Simulation summary

| Crystal | Space group | System | Functional | Remark | Result | measured |
|---|---|---|---|---|---|---|
| CsCl-type PdCu | - | Hf dopant on a Pd site, 1 in 16 | r2SCAN | - | lattice constant a 2.991 angstrom; average distance from the impurity site to the 8 nearest atoms 2.663 angstrom; relative change in volume per atom 1.113 % | - |
| orthorhombic magnesium orthovanadate | Cmce, No. 64 | - | HSE06 | - | calculated largest energy gap near the Fermi level 4.962 eV; calculated energy gap between occupied and unoccupied states 4.962 eV | optical gap 3.85 eV (fundamental absorption boundary, optical absorption) |
| rhombohedral Cu6Al (11-20) | R-3m, No. 166 | 6.5 Å film | PBEsol | - | E_surf 1.63 J/m2 | - |
| tetragonal Rb2ZnGeSe4 | I-42m, No. 121 | Al dopant on a Zn site, 1 in 4 | HSE06 | - | calculated largest energy gap near the Fermi level 2.340 eV; calculated energy gap between occupied and unoccupied states 0.000 eV | - |
| trigonal Ga2AlN2P | P3m1, No. 156 | - | HSE06 | - | near-Fermi-level density of states (DOS, window half-width ≈ 0.4 eV) 0.050 states/eV per atom | - |
| triclinic Pb7S3Se3Te | P1, No. 1 | neutral Te antisite on the Se site (site 3 of 3), 28-atom cell, from the pure elements | MACE-MPA-0 (machine-learned potential) | - | formation energy E_f 0.48 eV | - |
| hexagonal SrGaSi (11-20) | P-6m2, No. 187 | 4.2 Å film | r2SCAN | doubtful | near-Fermi-level density of states (DOS, window half-width ≈ 0.2 eV) 0.852 states/eV per atom | - |
| Na2MgAlF7 | Imma | neutral F vacancy (next to 1 Al and 1 Mg), 44-atom cell | HSE06 | - | average nearest-neighbor outward relaxation at the defect site -0.060 angstrom; largest host-atom relaxation distance 0.174 angstrom | - |
| α-PbO2-type germanium dioxide | - | P dopant on an O site, 1 in 16 | optPBE-vdW | doubtful: the cell isn't fully relaxed | calculated largest energy gap near the Fermi level 0.380 eV; calculated energy gap between occupied and unoccupied states 0.000 eV | undoped GeO2 (rutile, P42/mnm): band gap 4.68 eV |
| wurtz-stannite copper zinc silicon sulfide | - | In dopant on a Zn site, 1 in 4 | HSE06 | - | lattice constant a 7.543 angstrom; lattice parameter b 6.457 angstrom; c-axis length 6.179 angstrom; average distance from the impurity site to the 4 nearest atoms 2.645 angstrom; relative change in volume per atom 2.652 % | - |
| hexagonal Zr3C2Si | P63/mmc, No. 194 | Ge dopant on a Si site, 1 in 8 | BEEF-vdW | - | near-Fermi-level density of states (DOS, window half-width ≈ 0.4 eV) 0.295 states/eV per atom | - |
| hexagonal FrMnBr3 (10-10) | P63/mmc, No. 194 | 13.2 Å film | HSE12s | not the ground state | EA 1.56 eV | - |
| orthorhombic ordered Mg0.25Cd0.25Zn0.5O | Amm2, No. 38 | Ni dopant on a Zn site, 1 in 8 | r2SCAN | - | net spin magnetic moment per cell 2 μ_B; largest on-site spin moment 1.653 μ_B | - |
| trigonal CaPt6B2 | P-31m, No. 162 | neutral interstitial Ca, 27-atom cell | r2SCAN | - | largest host-atom relaxation distance 0.518 angstrom | - |
| rhombohedral ordered Mg0.5Zn0.5Se0.5Te0.5 | R3m, No. 160 | P dopant on a Se site, 1 in 16 | r2SCAN | - | lattice constant a 4.264 angstrom; c-axis length 20.99 angstrom; average distance from the impurity site to the 4 nearest atoms 2.410 angstrom; relative change in volume per atom -0.292 % | - |
| monoclinic Au5In9Sn | Cm, No. 8 | Zn dopant on an Au site (site 1 of 5), 1 in 15 | PBEsol | - | near-Fermi-level density of states (DOS, window half-width ≈ 0.4 eV) 0.333 states/eV per atom | - |
| monoclinic lutetium orthovanadate | C2/c, No. 15 | Na dopant on a vanadium site, 1 in 4 | r2SCAN | - | net spin magnetic moment per cell 4 μ_B; largest on-site spin moment 0.762 μ_B | - |
| tetragonal SrSc2In3 | P4/mmm, No. 123 | - | HSEsol | - | near-Fermi-level density of states (DOS, window half-width ≈ 0.4 eV) 0.492 states/eV per atom | - |
| hexagonal TiMo2TaS8 | P-6m2, No. 187 | - | r2SCAN+rVV10 | - | near-Fermi-level density of states (DOS, window half-width ≈ 0.4 eV) 0.290 states/eV per atom | - |
| chalcopyrite silver gallium selenide | I-42d, No. 122 | Ti dopant on a Ga site, 1 in 8 | PBEsol | - | net spin magnetic moment per cell 0.926 μ_B; largest on-site spin moment 0.675 μ_B | - |
| monoclinic La4Y2C3Se3 | C2/m, No. 12 | - | r2SCAN | - | D_calc 5.964 g/cm^3; mean nearest-neighbour (NN) spacing 2.726 angstrom; lattice constant a 6.841 angstrom; lattice parameter b 11.89 angstrom; c-axis length 7.269 angstrom; conventional-cell β 108.6 deg | - |
| SrPtGa | P-6m2 | Si substituting for Ga, 1 in 8 | mBEEF | - | near-Fermi-level density of states (DOS, window half-width ≈ 0.4 eV) 0.621 states/eV per atom | - |
| tetragonal nickel aluminate | I41/amd, No. 141 | Ru dopant on an Al site, 1 in 8 | HSE06 | - | near-Fermi-level density of states (DOS, window half-width ≈ 0.4 eV) 0.000 states/eV per atom; net spin magnetic moment per cell 9 μ_B; largest on-site spin moment 1.721 μ_B | - |
| orthorhombic ordered GaP0.6As0.4 (100) | Imm2, No. 44 | 7.8 Å film | HISS | - | calculated lowest direct band-gap energy E_dir 2.094 eV | GaP0.6As0.4 (alloy, F-43m): smallest direct gap 2.16 eV (polycrystal, 1e+17 carriers per cm³, 300 K, electroreflectance) |
| rhombohedral Mn2ZnC (11-20) | R-3m, No. 166 | 7.0 Å film | r2SCAN | - | magnetic moment 1.43 μ_B/atom | - |
| tetragonal Cu2HgSnTe4 | I-42m, No. 121 | Co dopant on a Sn site, 1 in 4 | PBEsol | - | substitution energy 1.08 eV | - |
| FePtNi2 | I4/mmm | (100) surface, 7.3 Å film | PBEsol+DMFT | - | calculated band-gap energy 0.00 eV | - |
| cubic ThRhSb (110) | F-43m, No. 216 | 4.7 Å film | r2SCAN | doubtful | closest atom–atom distance 2.498 angstrom | - |
| ScHfZrTi5 | Amm2 | - | MACE-MPA-0 (machine-learned potential) | - | transverse acoustic velocity v_T in polycrystalline form 2.488 km/s; Debye temperature from elastic wave velocities 310.5 K | - |
| hexagonal tantalum digermanide | P6222, No. 180 | Na dopant on a Ta site, 16.7% Na | PBEsol | - | near-Fermi-level density of states (DOS, window half-width ≈ 0.4 eV) 0.347 states/eV per atom | - |
| Hf2Au3 | P4/nmm | (101) surface, 10.2 Å film | MGGAC | - | near-Fermi-level density of states (DOS, window half-width ≈ 0.2 eV) 0.558 states/eV per atom | - |
| orthorhombic Bi2SeSCl2 | Pmc21, No. 26 | - | PET-OMat-S+D3(BJ) (machine-learned potential) | doubtful: the cell and its end members may not have kept one structure | formation energy referenced to the Pnma phases of BiSCl and BiSeCl 6.862 meV atom⁻¹ | - |